- vacuum-separated HfO2 (-111) slab containing 6 cation layers and constructed from the monoclinic structure (space group P21/c), 1 substitutional Ca (Hf site, second cation layer) and 1 V_O per 44 Å² supercell, clean slab: r2SCAN on r2SCAN+rVV10 geometries (remark: the same calculation in r2SCAN+rVV10 missed its lab check; includes a move of the O vacancy to the surface) E_seg of Ca from mid-film, negative = favorable -0.951 eV per Ca